First-principles data

Ta₃RhFe₂Al₃ (P-62m) by optPBE-vdW -> formation enthalpy -0.40 eV/atom